First-principles data

Formula & Case & Theory & Remark & Result \\
\hline
an O vacancy with added F near the interface of amorphous HfO2 on amorphous Al2O3 & 0.9 Å into the amorphous HfO2 from interface 1 & HISS & one site in one model; the defect moves or rebonds away from this site; a lower structure may be missing; not checked against measurements & binding energy of F relative to a free F atom (positive if bound), Fermi level at the VBM of amorphous HfO2 1.79 eV; binding energy of F relative to a free F atom (positive if bound), Fermi level at midgap of amorphous HfO2 4.97 eV \\
nitrogen vacancy with an added fluorine atom near the interface of Si3N4 deposited on the polar faces of GaN & depth 1.4 Å in a-Si3N4 from interface 2 with the N face (000-1) of GaN & HSE06 & one site in one model; not checked against measurements & F binding energy at fixed charge state q = 0 (free-atom reference, positive = bound) 5.82 eV; Eb vs. free F atom (EF = EV of GaN, positive when bound) 6.17 eV; F binding energy Eb (free-atom reference, positive if bound, EF at GaN midgap) 4.57 eV; energy cost of removing the bound F as a free atom with EF at the conduction band edge of GaN 4.82 eV \\
oxygen vacancy with incorporated fluorine near the interface between amorphous Al2O3 and the amorphous SiO2 beneath it & within non-crystalline Al2O3, 1.2 Å from interface no. 2 & HSE06 & one site in one model; a lower structure may be missing; not checked against measurements & binding energy of F relative to a free F atom (positive if bound), Fermi level at the VBM of amorphous Al2O3 2.44 eV; binding energy of F relative to a free F atom (positive if bound), Fermi level at midgap of amorphous Al2O3 5.16 eV \\
an O vacancy with added F near the interface of SiO2 on 4H-SiC(11-20) & 0.6 Å into the amorphous SiO2 from interface 1 & r²SCAN & one site in one model; not checked against measurements & F binding energy at fixed charge state q = +1 (free-atom reference, positive = bound) 6.09 eV; F binding energy at fixed charge state q = 0 (free-atom reference, positive = bound) 3.59 eV; binding energy relative to an isolated F atom (positive if bound) with the Fermi level at the 4H-SiC valence band maximum 6.00 eV; binding energy with respect to free atomic fluorine for a mid-gap Fermi level in 4H-SiC (positive means favourable) 4.70 eV; energy cost of removing the bound F as a free atom with EF at the conduction band edge of 4H-SiC 4.75 eV \\